Calculated properties

* one CH4 molecule on a suspended 1H-MoS2 monolayer with a nanopore of one ring, three Mo and three S columns missing, chemisorbed: RPBE-D3(0) on r2SCAN+rVV10 geometries (remark: one such state, which may not be the lowest) largest antiparallel local magnetic moment (magnitude, within the PAW sphere) 0.28 Bohr magnetons, m_max in the PAW sphere 0.28 Bohr magnetons
* Al2La (space group Fd-3m), interstitial O neighboring a La-site vacancy (O_{i}–V_{La}): LAK + defect scattering theory (remark: not checked against measurements) residual resistivity increase per at.% of defects, dilute limit 48.9 μΩ cm per at.%
* Σ5 (310)[001] symmetric tilt grain boundary in CsCl-type NiAl, pulled along its normal at 0 K with the lateral lattice held, 112-site bicrystal 5.7 Å across at its narrowest with boundaries 13 Å apart, 450 eV cutoff: GGA-PBEsol (remark: not checked against measurements; usually a few % past an instability) ideal strength in tension, taken as the highest normal stress 21.1 GPa
* gallium zinc oxide (amorphous, 1 Ga per 2 Zn), Zn atom (bonded to 3 O and 1 H; to 4 O without the defect; 1.67 Å from the defect) at an O vacancy holding two H (charge +2; as one H on metal and a hydroxyl; the missing O was bonded to 1 Ga and 3 Zn; nearest metals Zn at 1.7 Å, Zn at 2.0 Å, Zn at 2.9 Å, Ga at 3.0 Å and Zn at 3.1 Å): LAK on r2SCAN geometries (remark: such values missed their lab check; a learned potential made the glass; includes a lasting rearrangement of the glass) ⁶⁷Zn C_Q 11.8 MHz
* HfO2 (space group Pca2_1), Si dopant on a Hf site neighboring a Zr dopant on a Hf site (Si_{Hf}–Zr_{Hf}), charge -1, spin 1/2, about C1 symmetry, nucleus: Zr with 7 O at 2.06 to 2.26 Å, part of the defect, 3.26 Å from the atom with the most spin: DD-PBE0 on HSE06 geometries (remark: the electron may be partly the host's own; the isotropic part lacks core polarization) axial hyperfine parameter b of ⁹¹Zr (defined by A∥ = a + 2b) 0.14 MHz
* alpha-quartz SiO2 (space group P3221), C on Si's site next to interstitial K, in its lowest form at each charge: DD-r2SCAN (remark: the supercell may bias an open shell's anisotropy; not checked against measurements) lowest eigenvalue of the elastic dipole tensor in charge state 0 (positive for lattice expansion) -4.3 eV, second-largest principal component of the elastic dipole tensor for charge state 0 (positive if the defect expands the lattice) 7.0 eV, highest principal component of the elastic dipole tensor, P_max (charge state 0, positive for expansion of the host) 17.1 eV
* NH2 adsorbed on Rh(111) precovered with 1.9 (MeCp) per nm², 1.57 nm² cell: optB88-vdW//rev-vdW-DF2 (remark: the same calculation in rev-vdW-DF2 missed its lab check on clean surfaces; the clean surface's cell may differ in width) change in adsorption energy relative to the clean surface (positive = weaker binding) 0.15 eV
* (001)-oriented polar orthorhombic ZrO2 (space group Pca2_1) between short-circuited titanium-terminated TiN(111) electrodes, 10 cation planes thick, rock-salt TiN strained to fit the film, abrupt single-domain model, polarization counted from cubic fluorite, planes counted from the interface that the polarization points away from: r2SCAN+rVV10 (remark: not checked against measurements) polar cation–anion offset (out of plane, cation plane no. 2) 0.24 Å, polar cation–anion offset (out of plane, cation plane no. 3) 0.26 Å, polar cation–anion offset (out of plane, cation plane no. 4) 0.26 Å, polar cation–anion offset (out of plane, cation plane no. 5) 0.26 Å, polar cation–anion offset (out of plane, cation plane no. 6) 0.26 Å, polar cation–anion offset (out of plane, cation plane no. 7) 0.26 Å
* amorphous In-Ga-Zn-O (In:Ga:Zn = 3:2:1), O atom (neighbours Ga at 1.83 Å (which has 4 O), Zn at 1.92 Å (4 O), In at 2.12 Å (5 O); 2.49 Å from the defect) at an O vacancy with one H 2.4 Å away (charge -1; as H on metal; the missing O was bonded to 1 In, 1 Ga and 2 Zn; the metals nearest to the vacant site are In at 1.7 Å, In at 1.9 Å, Ga at 2.5 Å, In at 2.5 Å and In at 3.4 Å): r²SCAN (remark: such values missed their lab check; a learned potential made the glass; it may ionize in a larger cell; metals trap two of the electrons, and in HSE06 such forms are almost never as stable as charge +1) electric quadrupole coupling constant C_Q of the O-17 nucleus 3.55 MHz, EFG tensor asymmetry 0.72
* unpassivated germanium (100) in the p(2×2) tilted-dimer structure, N atom (bonded to 2 C and Hf, and to Ge of the surface; one of 2 alike) of intact adsorbed Hf(NMe2)4, coverage 0.78 per nm²: r2SCAN ΔSCF on r2SCAN+rVV10 geometries (remark: not checked against measurements) ΔEB(N 1s) vs. N bonded to 2 C and 1 Hf in Hf(NMe2)4(g) 0.79 eV, initial-state term of ΔEB(N 1s), referenced to N coordinated to 2 C and Hf in the free Hf(NMe₂)₄ molecule 2.74 eV, final-state (FS) term of the N 1s CLS vs. N coordinated by 2 C and Hf in a free TDMAH molecule -1.95 eV
* F out-diffusion at the Ru(10-10) surface, 1.4 F atoms/nm², from its most stable site 2.15 to 4.3 Å deep to that up to 2.15 Å deep: rev-vdW-DF2 + harmonic transition-state theory (remark: not checked against measurements) log₁₀ rate constant (s⁻¹) at 200 °C 3.2, log₁₀ rate constant (s⁻¹) at 300 °C 4.9, log₁₀ rate constant (s⁻¹) at 400 °C 6.1
* adsorbed AlI3 on IrAl(110) (mixed Al/Ir termination, I precoverage 4.9 nm⁻²), 1.02 nm² cell: RPBE//rev-vdW-DF2 (remark: the same calculation in rev-vdW-DF2 missed its lab check on clean surfaces) binding energy to the surface (negative if bound) 1.06 eV
* RuAl (space group Pm-3m), rearranged defect that replaces one Al with O: RPBE + defect scattering theory (remark: not checked against measurements; it's magnetic in only some functionals) residual resistivity increase per at.% of defects, dilute limit 16.0 μΩ cm per at.%
* Cl-doped amorphous In-Ga-O (one Cl_O, In:Ga = 3:1), at an O site originally bonded to Ga at 1.89 Å, Ga at 1.98 Å, In at 2.15 Å, In at 2.45 Å, Fermi level at the conduction band minimum, against ½Cl2 and ½O2: HSE06 (relaxed in HSE06) (remark: a learned potential made the glass; not checked against measurements; one site in one model; includes a lasting rearrangement of the glass) E_form, charge state +1 1.91 eV
* zinc-blende GaAs (space group F-43m), As on the Ga site neighboring a Te dopant on an As site (As_{Ga}–Te_{As}), charge 0, spin 1/2, about C3v symmetry, nucleus: As with 4 Ga at 2.45 to 2.46 Å, 6.15 Å from the atom with the most spin, mean of 6 alike: DD-PBE0 on HSE06 geometries (remark: the isotropic part lacks core polarization) ⁷⁵As isotropic hyperfine coupling constant a_iso 50.2 MHz, ⁷⁵As anisotropic HFCC (A∥ − A_iso)/2 0.99 MHz
* HfZrO4 (space group Pc), Al dopant on a Zr site neighboring a F dopant on an O site (Al_{Zr}–F_{O}), an ordered alloy, in its lowest form at each charge: HSE06 (remark: not checked against measurements) lowest of the three principal elastic dipole components, charge -2, Fermi level pinned to the VBM (positive = lattice dilation) -2.3 eV, intermediate principal value of the elastic dipole tensor (positive = expansive) for charge state -2, Fermi level at the VBM 4.3 eV, largest principal elastic dipole component, q = -2, Fermi level referenced to and set at the VBM (positive sign for lattice dilation) 9.3 eV
* second transition state in the aqueous oxidation of the Si-H bond of SiH-H on an edge of a ten-atom cage cut from silicon and capped with H, as on a (100) face (a cluster model of silicon) by ClO⁻, 3 further explicit waters, etchant at 1 mol/L, multistep oxidation; at this point: H-O forms, Si-H breaks and O-Cl breaks: B3LYP-D4/C-PCM Si-H bond distance (bond to the leaving group) 1.572 Å, magnitude of the imaginary frequency ν‡ 442 cm^-1
* CH4 adsorbed on bare diamond(100), with symmetric dimers (2×1), coverage 0.99 per nm², intact: RPBE-D3//r2SCAN+rVV10 (remark: the same calculation in r2SCAN+rVV10 missed its lab check) ΔE_ads (negative means binding) -0.11 eV
* diamond cubic Si (space group Fd-3m), Au on Si's site next to interstitial Na, charge -1, spin 1/2, about C1 symmetry, nucleus: Si with 3 Si at 2.34 to 2.42 Å, 1 Au at 2.50 Å and 1 Na at 2.77 Å, with the most spin: DD-PBE0 on HSE06 geometries ∫(ρ↑ − ρ↓) dV over the atom's Voronoi cell 0.246 electrons
* F-covered HfN(100) at a coverage of 29.4 F atoms/nm², starting from the clean surface, reaction F(g) → F(surface), 0.81 nm² cell: rev-vdW-DF2//r2SCAN+rVV10 (remark: not checked against measurements; a rebuilt layer, which a real surface needn't reach; the slab may be too thin) mean energy change of the reaction on going from zero to this coverage -5.31 eV
* initially clean (111) surface of Cu2O after 0.8 O per nm² have each been replaced by 2 Cl, 1.24 nm² cell: r2SCAN+rVV10 (remark: a rebuilt layer, which a real surface needn't reach; its electronic state is in doubt) mean net atomic charge (Bader) of added Cl with 2 Cu neighbors -0.53 e, mean Cl-Cu bond distance for added Cl coordinated to 2 Cu 2.190 Å
* amorphous HfO2 on amorphous In2O3, O atom (bonded to 1 H at 0.97 Å and 2 In at 2.10 to 2.22 Å; bonded to the added H; 3.0 Å into the amorphous In2O3 from the interface) at Al on In's site with added H (charge +1; 3.5 Å into the amorphous In2O3 from the interface) in a stack: PBEsol ΔSCF on HSE06 geometries (remark: atoms' shifts narrowly missed their lab check; one small model of the interface; includes a wider rearrangement of the stack) O 1s binding energy shift with respect to the same atom without the defect 1.87 eV, initial-state part of the defect-induced O 1s BE shift (same atom, with vs. without the defect) 1.03 eV, contribution of final-state screening to the oxygen 1s XPS shift compared with the same atom without the defect 0.84 eV
* otherwise pristine AlN(10-10) surface, reaction In(CH3)2* + H* → InCH3* + CH4(g) (elimination from an adsorbed fragment; the group's CH3 leaves with the other site's H) at two bonded surface atoms (Al-H and N-In(CH3)2), 1.23 nm² cell: r2SCAN+rVV10 (remark: not checked against measurements; other bonds change too; the surface rearranged as it relaxed) ΔE_rxn (to separated products) -0.42 eV, ΔEr to the adsorbed state, before desorption -0.81 eV, desorption energy of the gas-phase product 0.39 eV
* Mo (space group Im-3m), ordered Ir-for-Mo substitution (1 per 16 Mo sites), neutral Mo15Ir cell of symmetry Pm-3m, in tension along [100], other stresses relaxed: r²SCAN bond length d of the most stretched Mo–Mo pair at a tensile strain of 11.2% 3.582 Å, bond length d of the most stretched Mo–Mo pair at a tensile strain of 12.5% 3.632 Å, bond length d of the most stretched Mo–Mo pair at a tensile strain of 13.8% 3.682 Å, bond length d of the most stretched Mo–Mo pair at a tensile strain of 15% 3.709 Å
* β-Ga2O3 (space group C2/m), Hf dopant on a Ga site neighboring a Ga-site vacancy (Hf_{Ga}–V_{Ga}), charge 0, spin 1, on the Ga site with 4 O at a mean 1.84 Å and the Ga site with 4 O at a mean 1.84 Å, about C2h symmetry, nucleus: O with 2 Ga at 1.98 to 1.99 Å, with the most spin, mean of 2 alike: r2SCAN on HSE06 geometries CQ(¹⁷O) -14.2 MHz, ∫(ρ↑ − ρ↓) dV over the atom's Voronoi cell 0.903 electrons
* amorphous In-Ga-Zn-O (In:Ga:Zn = 1:4:1), O atom (bonded to 1 In and 2 Ga at 1.84 to 2.14 Å), defect-free, quenched sample 4: r2SCAN with semicore states (remark: such values missed their lab check; a learned potential made the glass) electric quadrupole coupling constant C_Q of the O-17 nucleus 3.26 MHz
* CH3CHO(ads) → CH3CO(ads) + H(ads) on the Pt(111) surface: rev-vdW-DF2 TS C···H distance (bond cleavage) 1.21 Å, absolute value of the transition-state imaginary frequency, frozen slab 62 cm^-1, q_Bader(ads) at the TS -0.17 e, E_ZPE(TS) − E_ZPE(IS) -0.09 eV
* indium gallium oxide (amorphous, 2 In per 1 Ga), Ga atom (bonded to 5 O; to 4 O without the defect; 3.45 Å from the defect) at interstitial H (charge -1; as H on metal; nearest metals Ga at 1.6 Å, In at 2.1 Å, In at 2.6 Å, In at 3.2 Å and In at 3.5 Å): LAK on r2SCAN geometries (remark: such values missed their lab check; a learned potential made the glass; usually not the lowest form at this charge) ⁷¹Ga quadrupole coupling C_Q (eQV_zz/h) -8.7 MHz
* OH-terminated α-Al2O3(0001) with terminal and bridging OH densities of 5.1 and 5.1 nm⁻², respectively, surface O atom (bonded to 3 Al; 2.4 Å below the adsorbate-free surface's top heavy atom) beside reacted aniline (turned into C6H8N (with H from the slab, with no bond to the surface)), coverage 0.73 per nm²: r2SCAN ΔSCF on r2SCAN+rVV10 geometries (remark: other products may be lower) BE(O 1s) relative to E_vac of the surface prior to adsorption (single-line experimental calibration) 535.94 eV, O 1s CLS relative to the substrate component -0.58 eV, initial-state contribution to the substrate-referenced oxygen 1s binding-energy shift -0.82 eV, screening component of the substrate-referenced oxygen 1s binding-energy shift 0.24 eV
* hydrogen interstitial near the interface between orthorhombic Hf0.5Zr0.5O2(100) and amorphous Al2O3, 3.5 Å into the amorphous Al2O3 from interface 1, bonded to 1 O at charge +1, bonded to 2 Al at charge -1: r²SCAN (remark: one site in one model; its depth differs with its charge; the same calculation in HSE06 missed its lab check) ε(+1/-1) above the valence band of orthorhombic-phase Hf0.5Zr0.5O2 3.31 eV
* Si0.5Ge0.5(100), with OH on each dimer's Si and H on its Ge, on alternate sides of the row, etch step (*GeH)(*Si)2Si(OH) + HF(g) → (*Si)2SiF(OH) + *GeH2 (HF breaking the Si-Ge dimer bond), at a site where one Si atom starts bonded to O at 1.66, Si at 2.35, Si at 2.37, Ge at 2.47 Å, 1.22 nm² cell: r2SCAN+rVV10 (remark: one random arrangement of the alloy) silicon-fluorine distance in the transition-state geometry, for the bond that forms 2.22 Å, germanium-hydrogen distance in the transition-state geometry, for the bond that forms 2.06 Å, fluorine-hydrogen distance in the transition-state geometry, for the bond that breaks 1.00 Å, silicon-germanium distance in the transition-state geometry, for the bond that breaks 3.20 Å, lower bound for the TS imaginary mode (magnitude) 227 cm^-1
* gas-phase dissociative ionization e⁻ + BMe2(acac) → BMe2⁺ + acac + 2 e⁻, acac: acetylacetonato: CCSD(T)//ωB97X-D3(BJ) (remark: not checked against measurements) reaction threshold energy from thermochemistry at 0 K 11.71 eV